crystal & system & theory & remark & minimum energy thermochemically required for the reaction at 0 K [eV] \\
\hline
dissociative electron ionisation of an isolated ZrCl3(O2CH) molecule into ZrCl2(O2CH)⁺, atomic chlorine and 2 outgoing electrons & - & ωB97M-V//ωB97X-D3(BJ) & not checked against measurements & 11.73 \\
dissociative ionization of gaseous SnH(OH)2 by electron impact to give SnH(OH) + OH⁺ + 2 e⁻ & - & ωB97M-V//ωB97X-D3(BJ) & not checked against measurements & 15.34 \\
electron-attachment-induced cleavage of vapor-phase WCl2Br into neutral WClBr and the atomic chlorine anion & - & B2GP-PLYP-D3(BJ)//ωB97X-D3(BJ) & not checked against measurements; a ground state's spin is unsure & 0.99 \\
gas-phase dissociative electron attachment e⁻ + EtCOOH → C2H5 + HOCO⁻ & parent molecule: propionic acid & ωB97M-V//ωB97X-D3(BJ) & not checked against measurements & 2.52 \\
electron-attachment-induced cleavage of vapor-phase GaFBr into neutral GaF and the atomic bromine anion & - & r²SCAN-D4//ωB97X-D3(BJ) & not checked against measurements & -1.74 \\
gas-phase dissociative ionization e⁻ + Hf(OMe)4(OH2) → Hf(OMe)4⁺ + H2O + 2 e⁻ & - & r²SCAN-D4//ωB97X-D3(BJ) & not checked against measurements & 9.20 \\
Ca⁺ production in the gas phase through e⁻ + CaI → Ca⁺ + I + 2e⁻ & - & PBE0-D3(BJ)//ωB97X-D3(BJ) & not checked against measurements & 8.97 \\
gas-phase dissociative ionization e⁻ + TaO(OMe) → TaO⁺ + OCH3 + 2 e⁻ & - & PBE0-D3(BJ)//ωB97X-D3(BJ) & not checked against measurements & 12.37 \\
process InH2I(g) + e⁻ → InHI(g) + H⁺(g) + 2e⁻ & - & CCSD(T)//ωB97X-D3(BJ) & not checked against measurements & 16.49 \\
the gas-phase dissociative electron attachment e⁻ + Zr(SiH3)Cl3 → ZrCl3 + SiH3⁻ & - & CCSD(T)//ωB97X-D3(BJ) & not checked against measurements & 0.99 \\
F-loss channel forming IrF2(OH)⁻ in DEA to gaseous IrF3(OH) & - & ωB97M-V//ωB97X-D3(BJ) & not checked against measurements & 1.03 \\
gas-phase dissociative ionization e⁻ + RhCp(CO)(SMe2) → Rh(CO)(SMe2)⁺ + Cp + 2 e⁻ & - & r²SCAN-D4//ωB97X-D3(BJ) & not checked against measurements; a ground state's spin is unsure & 10.09 \\
gas-phase ion-pair formation e⁻ + Hf(CF3)(OMe)3 → Hf(CF3)(OMe)2⁺ (rearranged) + OCH3⁻ + e⁻ & - & PBE0-D3(BJ)//ωB97X-D3(BJ) & not checked against measurements & 8.80 \\
gas-phase dissociative electron attachment e⁻ + MgH(NHMe) → Mg(NHMe)⁻ + H & - & ωB97M-V//ωB97X-D3(BJ) & not checked against measurements & 1.97 \\
gas-phase dissociative electron attachment e⁻ + i-C3F7OCH3 → (CF3)2CFOCH2⁻ (rearranged) + H & parent molecule: heptafluoroisopropyl methyl ether & B2GP-PLYP-D3(BJ)//ωB97X-D3(BJ) & not checked against measurements & 1.48 \\
gas-phase ion-pair formation e⁻ + LaH(NHMe)2 → La(NHMe)2⁺ (rearranged) + H⁻ + e⁻ & - & PBE0-D3(BJ)//ωB97X-D3(BJ) & not checked against measurements & 6.85 \\
the gas-phase dissociative ionization e⁻ + GeH3Et → GeH2Et⁺ + H + 2 e⁻ & - & r²SCAN-D4//ωB97X-D3(BJ) & not checked against measurements & 10.78 \\
gas-phase dissociative ionization e⁻ + GeMe2(NH2)2 → GeMe2(NH2) + NH2⁺ + 2 e⁻ & - & ωB97M-V//ωB97X-D3(BJ) & not checked against measurements & 14.83 \\
gas-phase dissociative ionization e⁻ + HfCpMe → HfMe + Cp⁺ + 2 e⁻ & - & ωB97M-V//ωB97X-D3(BJ) & not checked against measurements; spin-contaminated & 12.68 \\
Ge⁺ production in the gas phase through e⁻ + GeN → Ge⁺ + N + 2e⁻ & parent molecule: germanium mononitride & CCSD(T)//ωB97X-D3(BJ) & not checked against measurements & 11.23 \\
the gas-phase dissociative electron attachment e⁻ + ReO3(NH2) → ReO2(NH2)⁻ + O & - & B2GP-PLYP-D3(BJ)//ωB97X-D3(BJ) & not checked against measurements & 4.61 \\
the gas-phase dissociative electron attachment e⁻ + Pt(CO)2(PF3) → Pt(CO)(PF3)⁻ + CO & - & ωB97M-V//ωB97X-D3(BJ) & not checked against measurements & 0.19 \\
gas-phase dissociative electron attachment e⁻ + WO(NMe2)2 → WO(NMe2)⁻ + NMe2 & - & B2GP-PLYP-D3(BJ)//ωB97X-D3(BJ) & not checked against measurements; a ground state's spin is unsure & 3.32 \\
process InCl2(AsH3)(g) + e⁻ → InCl(AsH3)(g) + Cl⁺(g) + 2e⁻ & - & B2GP-PLYP-D3(BJ)//ωB97X-D3(BJ) & not checked against measurements & 14.85 \\